formula  case  method  remark  energy relative to the polar orthorhombic Pca2_1 film [meV per formula unit]
tetragonal (P42/nmc) phase of Hf0.5Zr0.5O2 doped with Ca on 6.25% of cation sites, with 3.12% of the O sites vacant for charge compensation  epitaxially strained to the (111) plane of the polar phase at -2% biaxial strain, in its own lowest-energy orientation, single Hf15Zr15Ca2O62 SQS  DFT-PBEsol  the same calculation in r2SCAN+rVV10 missed its lab check; the tetragonal cell is distorted, and is tetragonal only on average  -40.7